triclinic Cd₃Hg₇AgGdTe₄Se₈ (P1) was studied in HSEsol, where its average volume per atom equals 30.4 Å³ per atom.

monoclinic GeAs (C2/m) was studied in DFT-r2SCAN, where its average volume per atom equals 27.2 Å³ per atom.